| Compound | System | Theory | Remark | QTAIM charge of the reacting Ru atom at the transition state [e] | QTAIM charge of the reacting C atom at the transition state [e] | QTAIM charge of the reacting H atom at the transition state [e] |
|---|---|---|---|---|---|---|
| bare (0001) face of ruthenium | reaction Hf(NMe2)4 → C8H23HfN4* + H* (by C-H scission; Hf(NMe2)4 = tetrakis(dimethylamido)hafnium) at a full inhibitor layer of trimethoxy(propyl)silane (bound by Si(nPr)(OMe)3 → SiC6H15O3* + ½ H2; 1.9 per nm²), less one molecule per cell,, 1.57 nm² supercell | r2SCAN+rVV10 | an unconfirmed saddle | 0.07 | 0.23 | -0.02 |